According to RPBE, Zn diffusion along the Σ5 (210)[001] symmetric tilt grain boundary in bcc Mo (remark: the same calculation in r2SCAN missed its lab check) has a solute segregation energy from the preferred site in bulk molybdenum (negative for binding) of -0.52 eV.